Simulation summary

| compound | space group | system | theory | remark | result | expt. |
|---|---|---|---|---|---|---|
| TiSi | Cmmm | started as Cmmm | DFT-PBE | - | density of states N(E) averaged over approximately EF ± 0.2 eV 0.564 states/eV per atom | - |
| NbFePb2O6 | P4/mmm | +1.6% biaxial strain in the (001) plane, other dimensions held | DFT-r2SCAN | - | density of states N(E) averaged over approximately EF ± 0.2 eV 0.094 states/eV per atom; spin polarisation in the vicinity of the Fermi level -59.61 %; maximum spin magnetic moment on a single atom 4.126 Bohr magnetons; strain energy per atom 7.532 meV atom⁻¹; ⟨σ∥⟩ (tension positive) 6.072 GPa | unstrained PbFe0.5Nb0.5O3 (alloy, rhombohedral perovskite, R3): ordered moment 2.55 μB (polycrystal, for Fe, 4.2 K, neutron diffraction) |
| Al2RhCo | P4/mmm | - | DFT (LDA) | - | density of states N(E) averaged over approximately EF ± 0.2 eV 0.342 states/eV per atom; mean Fermi velocity ⟨vF⟩ 4.003 10⁵ m/s | - |
| ordered Sn0.5Ge0.5 | P3m1 | - | DFT-PBE | doubtful | density of states N(E) averaged over approximately EF ± 0.2 eV 0.137 states/eV per atom | - |
| Ta3W2Ru5 | P2/m | at 4 GPa | LDA (VWN) | - | density of states N(E) averaged over approximately EF ± 0.2 eV 0.628 states/eV per atom | - |
| PtGe | F-43m | on the lattice of SnGe | DFT-r2SCAN | - | density of states N(E) averaged over approximately EF ± 0.2 eV 0.556 states/eV per atom; mean Fermi velocity ⟨vF⟩ 7.192 10⁵ m/s | - |
| tetragonal perovskite RuSrO3 | I4/mcm | +1.2% biaxial strain in the (001) plane | vdW-DF-cx | - | density of states N(E) averaged over approximately EF ± 0.2 eV 0.636 states/eV per atom; spin polarisation in the vicinity of the Fermi level -18.20 %; maximum spin magnetic moment on a single atom 1.010 Bohr magnetons | unstrained RuSrO3 (perovskite, Pnma): ordered moment 1.4 μB (for Ru, neutron diffraction) |
| ScSbSe2Te | R3m | +1.6% biaxial strain in the (0001) plane | DFT (LDA) | doubtful | density of states N(E) averaged over approximately EF ± 0.2 eV 0.104 states/eV per atom | - |